gaseous [Sn(NH2)2]2 by PBE0-D3(BJ) => smallest Sn-N interatomic distance, central atom to ligand 2.069 Å, upper end of the range of central Sn to ligand N distances 2.251 Å, IAO atomic charge at the Sn center 0.71 e, Bader partial charge on the Sn centre 1.15 e, M–M distance, where M is the central atom 3.486 Å